Crystal  Case  Theory  Remark  Bader charge of the reacting Al atom at the transition state [e]  Bader charge of the reacting F atom at the transition state [e]  Bader charge of the reacting H atom at the transition state [e]
AlN(0001) with 3 F per 4 outermost Al atoms  ligand transfer F* + Hacac → acac* + HF, which hands acac to a top Al atom (originally bonded to 3 N and 3 F), surface unit cell of 1.33 nm²  r²SCAN+rVV10  the polar slab has an unscreened field  2.53  -0.82  0.77